DFT results

r2SCAN run on chalcopyrite-type LiPN₂ finished: ρ = 2.95 g/cm^3, signed distance to the hull of all other phases (positive above) = -212 meV per atom, atomization energy per atom = 4.60 eV/atom
r2SCAN+rVV10 run on Dy₃Co₃Zn (Cmcm) finished: ρ = 9.38 g/cm^3, signed distance to the hull of all other phases (positive above) = 25 meV per atom, N(EF) = 0.53 per eV per atom
r2SCAN run on SrSn₂P₂ (R3̄m) finished: ρ = 4.91 g/cm^3, signed distance to the hull of all other phases (positive above) = -9 meV per atom, atomization energy per atom = 3.62 eV/atom, N(EF) = 0.02 per eV per atom
r2SCAN+rVV10 run on tetragonal germanium disulfide (I4̄2d) finished: ρ = 3.25 g/cm^3, signed distance to the hull of all other phases (positive above) = -118 meV per atom, atomization energy per atom = 3.80 eV/atom; vs lab value: GeS2 (orthorhombic, Fdd2): density = 2.94 g/cm³ (single crystal); GeS2 (phase not stated): cohesive energy = 3.63 eV per atom (heats of formation)
r2SCAN+rVV10 run on GaSb3O6 (Cmc21) finished: ρ = 5.74 g/cm^3, signed distance to the hull of all other phases (positive above) = 146 meV per atom, atomization energy per atom = 4.33 eV/atom
r2SCAN run on Ag2CdGeTe2Se2 (C2) finished: ρ = 5.76 g/cm^3, signed distance to the hull of all other phases (positive above) = 19 meV per atom, atomization energy per atom = 2.82 eV/atom
r2SCAN+rVV10 run on BaCdBi2 (I4/mmm) finished: ρ = 8.27 g/cm^3, signed distance to the hull of all other phases (positive above) = -16 meV per atom, atomization energy per atom = 2.82 eV/atom, N(EF) = 0.16 per eV per atom; vs lab value: density = 8.27 g/cm³ (SrZnBi2 type, single crystal, X-ray density, X-ray diffraction)
r2SCAN run on YGaO₃ (R3̄) finished: ρ = 5.76 g/cm^3, signed distance to the hull of all other phases (positive above) = 162 meV per atom, atomization energy per atom = 5.97 eV/atom
r2SCAN run on In₅Ge (Cmmm) finished: ρ = 7.03 g/cm^3, atomization energy per atom = 2.54 eV/atom, N(EF) = 0.44 per eV per atom
r2SCAN run on Sr2Ta8O11 (I4/mmm) finished: ρ = 10.79 g/cm^3, signed distance to the hull of all other phases (positive above) = 106 meV per atom, atomization energy per atom = 7.20 eV/atom, N(EF) = 0.27 per eV per atom
r2SCAN+U run on TmCrO3 (Pnma) finished: ρ = 8.40 g/cm^3, signed distance to the hull of all other phases (positive above) = -42 meV per atom
r2SCAN run on Ca3Nb3B12F (P-62m), no spin finished: ρ = 4.55 g/cm^3, atomization energy per atom = 5.94 eV/atom, N(EF) = 0.325 per eV per atom